formula; symmetry; theory; E_f [eV/atom]; experiment
Hg2Nb9N8; No. 160; DFT-r2SCAN; -1.07; -
LiMg4RhF12; No. 18; DFT-r2SCAN; -3.31; -
LuAlO3; Pnma; SCAN; -3.63; -
Nb4MoC5; No. 87; DFT-r2SCAN; -0.48; -
Ti2CoAl3; No. 166; DFT-r2SCAN; -0.44; -
AgGe23O47; No. 6; DFT-r2SCAN; -1.72; -
Ca8La8CuFe8Ta7O48; No. 1; r²SCAN+U; -3.07; -
AgReN2; No. 187; DFT-r2SCAN; -0.05; -
HgSn(BO3)2; No. 148; r²SCAN+rVV10; -1.98; -
Ag5Hg2In5(SO4)12; P2/m; DFT-HSE06; -1.29; -
CaY8Mn7O24; P-1; r²SCAN+U; -3.08; -
La2SeS; No. 166; DFT-r2SCAN; -2.35; -
Au2Ti2Ta2N3; No. 166; DFT-r2SCAN; -1.06; -
TiNiSi; P-62m; DFT-r2SCAN; -0.82; -
RbCuGaAlS4; No. 15; DFT-r2SCAN; -1.12; -
Sc2O2Se; No. 164; DFT-r2SCAN; -3.22; -
Na2TcO4F; No. 141; DFT-r2SCAN; -2.03; -
CsSrI3; No. 63; DFT-r2SCAN; -1.92; -
Cs3Y2I9; No. 167; DFT-r2SCAN; -1.74; -
CdSiAs2; Pna21; r²SCANh; -0.22; CdSiAs2 (I-42d): formation enthalpy -0.193 eV/atom
Sc17RuMo2SbO36; No. 1; DFT-r2SCAN; -3.32; -
SrNbF6; No. 166; DFT-r2SCAN; -3.62; -
FeCuAl2; No. 225; DFT-r2SCAN; -0.23; -
Ni2CuGa; No. 164; DFT-r2SCAN; -0.23; -
Ba4SrH4(CN2)3; No. 32; DFT-r2SCAN; -0.82; -
ZnBeSe2; No. 26; HSEsol; -0.88; -
Ca5Si4B30; No. 38; DFT-r2SCAN; -0.38; -
Sr32Mg15SiP32; No. 8; LAK; -1.15; -
Y6CoV5O24; No. 22; r²SCAN+U; -3.00; -
Ni45Ag14Ge16; No. 147; DFT-r2SCAN; -0.16; -
RbKNaGaCl6; No. 4; DFT-r2SCAN; -1.83; -
pyrochlore Bi2Pt2O7; -; DFT-r2SCAN; -0.98; -